Computed values

Q: What does HSE give for Zr5Co (No. 65)?
A: The calculated band gap is 0.00 eV.

Task: estimate the GGA-PBEsol result for Fe3CoPt2Ni2 (No. 47).
Answer: magnetic moment 1.48 μB per atom

Q: What does vdW-DF2 give for Ni2Cu2Sn3 (Amm2)?
A: The volume is 19.9 Å³ per atom.

Q: What does GGA-PBEsol give for Cs2InH5 (No. 123) (remark: without LO-TO splitting)?
A: The highest zone-center phonon is 1326 cm⁻¹.

Q: What does r²SCAN give for Ca3MgGa16 (Pm)?
A: The calculated band gap is 0.00 eV.

Q: What does BEEF-vdW give for Ti4Ta4TeSe3 (No. 107)?
A: The density of states within about 0.4 eV of the Fermi level is 0.659 states/eV per atom.

Q: What does GGA-PBEsol give for Tl5Sn3 (P4/mmm)?
A: The lowest optical phonon at the zone centre (negative if imaginary) is 13.33 cm⁻¹.

Q: What does LDA+SOC give for Cu2GaAlS2Se2 (No. 5)?
A: The calculated band gap is 0.81 eV.